Computed values

Q: What does r2SCAN+rVV10 give for the cubic BP(110)/cubic K2Pt(110) interface?
A: The ideal work of separation (W_sep) is 1.28 J/m^2, the shortest nearest-neighbour distance across the interface is 2.12 Å and the interface dipole potential is 3.04 eV.

Task: estimate the r2SCAN+rVV10 result for the hexagonal BN(0001)/cubic ScNiSb(110) interface, fit 2.
Answer: ideal work of separation (W_sep) 0.361 J/m^2, shortest nearest-neighbour distance across the interface 3.31 Å and interface dipole potential -0.676 eV

Task: estimate the r2SCAN+rVV10 result for the rhombohedral Ca2PI(0001)/fergusonite GdNbO4(22-1) interface.
Answer: ideal work of separation (W_sep) 0.615 J/m^2, shortest nearest-neighbour distance across the interface 2.40 Å and interface dipole potential 0.0553 eV

Q: What does r2SCAN+rVV10 give for the orthorhombic FeAl6(001)/cubic InP(110) interface (remark: this method failed a lab check: work of separation)?
A: The ideal work of separation (W_sep) is 1.44 J/m^2.

Task: estimate the r2SCAN+rVV10 result for F-43m ZnS(110) on I-42d CuAlS2(110), fit 3.
Answer: ideal work of separation (W_sep) 0.296 J/m^2, shortest nearest-neighbour distance across the interface 2.34 Å and interface dipole potential -0.361 eV

Task: estimate the r2SCAN+rVV10 result for the rhombohedral BaTiO3(11-20)/tetragonal HfO2(100) interface.
Answer: ideal work of separation (W_sep) 1.73 J/m^2, shortest nearest-neighbour distance across the interface 1.92 Å and interface dipole potential -0.0101 eV

Q: What does r2SCAN+rVV10 give for the orthorhombic Y3Ge4(001)/cubic GaN(110) interface (remark: this method failed a lab check: work of separation)?
A: The ideal work of separation (W_sep) is 1.97 J/m^2.

Task: estimate the r2SCAN+rVV10 result for the TiO2(100) [P42/mnm]/cubic Gd2O3(110) interface.
Answer: ideal work of separation (W_sep) 1.16 J/m^2, shortest nearest-neighbour distance across the interface 1.75 Å and interface dipole potential 2.41 eV

Q: What does r2SCAN+rVV10 give for F-43m ZnS(100) on Pnma GdScO3(100), fit 2?
A: The ideal work of separation (W_sep) is 0.939 J/m^2, the shortest nearest-neighbour distance across the interface is 1.95 Å and the interface dipole potential is 1.06 eV.

Q: What does r2SCAN+rVV10 give for the C15 YRh2(111)/cubic LaRh2(111) interface?
A: The ideal work of separation (W_sep) is 4.16 J/m^2, the shortest nearest-neighbour distance across the interface is 2.66 Å and the contact potential difference Φ(YRh2) − Φ(LaRh2) is -0.656 eV.

Q: What does r2SCAN+rVV10 give for the bcc Li(100)/hexagonal NiAs(10-10) interface, fit 2?
A: The ideal work of separation (W_sep) is 2.21 J/m^2, the shortest nearest-neighbour distance across the interface is 2.32 Å and the contact potential difference Φ(Li) − Φ(NiAs) is -1.97 eV.

Task: estimate the r2SCAN+rVV10 result for the monoclinic Ba3P14(010)/hexagonal ZnO(10-10) interface.
Answer: ideal work of separation (W_sep) 0.711 J/m^2, shortest nearest-neighbour distance across the interface 1.65 Å and interface dipole potential 0.551 eV

Q: What does r2SCAN+rVV10 give for Pmc21 InGaN2(010) [wurtzite (10-10)] on P-6m2 GaSe(0001)?
A: The ideal work of separation (W_sep) is 0.439 J/m^2, the shortest nearest-neighbour distance across the interface is 3.19 Å and the interface dipole potential is 0.368 eV.

Q: What does r2SCAN+rVV10 give for the tetragonal TiGa3(112)/tetragonal CaMoO4(001) interface (remark: this method failed a lab check: work of separation)?
A: The ideal work of separation (W_sep) is 1.10 J/m^2.

Task: estimate the r2SCAN+rVV10 result for Im-3m Li(110) on P63/mmc Ti2InN(10-11).
Answer: ideal work of separation (W_sep) 1.80 J/m^2, shortest nearest-neighbour distance across the interface 1.93 Å and contact potential difference Φ(Li) − Φ(Ti2InN) -1.02 eV

Q: What does r2SCAN+rVV10 give for AgTe in bilayer form (remark: this method failed a lab check: work of separation)?
A: The work of adhesion (W_ad) is 0.375 J/m^2.

Q: What does r2SCAN+rVV10 give for the cubic YN(100)/ferroelectric orthorhombic HfO2(100) interface?
A: The ideal work of separation (W_sep) is 1.87 J/m^2, the shortest nearest-neighbour distance across the interface is 2.24 Å and the interface dipole potential is -2.00 eV.

Task: estimate the r2SCAN+rVV10 result for the monoclinic SrSiO3(10-1)/β-Zr2N2S(10-10) interface.
Answer: ideal work of separation (W_sep) 0.772 J/m^2, shortest nearest-neighbour distance across the interface 2.13 Å and interface dipole potential -0.915 eV

Task: estimate the r2SCAN+rVV10 result for the cubic YN(100)/cubic LiCl(100) interface.
Answer: ideal work of separation (W_sep) 1.13 J/m^2, shortest nearest-neighbour distance across the interface 2.22 Å and interface dipole potential -1.27 eV

Task: estimate the r2SCAN+rVV10 result for Ag(001) on a LaAlO3(10−10) (rhombohedral perovskite structure) substrate (remark: this method failed a lab check: a work of adhesion's change between two substrates).
Answer: separation work 0.770 J/m^2, W_adh (upper limit 2 × metal surface energy) 0.771 J/m^2 and θ_c 114 deg

Task: estimate the r2SCAN+rVV10 result for the cubic TlBr(110)/X1-La2SiO5(010) interface.
Answer: ideal work of separation (W_sep) 0.751 J/m^2, shortest nearest-neighbour distance across the interface 2.45 Å and interface dipole potential 0.563 eV

Q: What does r2SCAN+rVV10 give for the trigonal BaMg2As2(0001)/tetragonal Pr2O2Te(103) interface?
A: The ideal work of separation (W_sep) is 1.06 J/m^2, the shortest nearest-neighbour distance across the interface is 1.91 Å and the interface dipole potential is 0.263 eV.

Task: estimate the r2SCAN+rVV10 result for the trigonal BaMg2Sb2(0001)/cubic GaAs(111)A interface, fit 2.
Answer: ideal work of separation (W_sep) 0.927 J/m^2, shortest nearest-neighbour distance across the interface 2.74 Å and interface dipole potential -0.814 eV

Task: estimate the r2SCAN+rVV10 result for the tetragonal TaMoN(001)/chalcopyrite MgGeP2(110) interface (remark: this method failed a lab check: work of separation).
Answer: ideal work of separation (W_sep) 1.30 J/m^2